First-principles data

When F randomly substituted for C in tungsten carbide (P-6m2) (11.8 per 100 lattice sites, or 24% of the C sites) is calculated with DFT-PBEsol (remark: many defects may have changed form on relaxing), the typical spacing from one fluorine atom to the closest other fluorine atom is 2.34 Å, the typical distance d(F–C) to the closest C atom is 2.66 Å, the typical distance d(F–W) to the closest W atom is 2.10 Å, the typical spacing from one carbon atom to the closest other carbon atom is 2.86 Å, the typical distance d(C–W) to the closest W atom is 2.14 Å and the typical spacing from one tungsten atom to the closest other tungsten atom is 2.76 Å.